DFT results

compound & space group & functional & bulk modulus [GPa] & observed \\
\hline
hexagonal diamond Si & P6_3/mmc, no. 194 & PET-OMAD-S (machine-learned potential) & 85 & Si (diamond, Fd-3m): bulk modulus = 99 GPa \\
Al3PAsSb & P3m1, no. 156 & PET-OMat-S (machine-learned potential) & 62 & - \\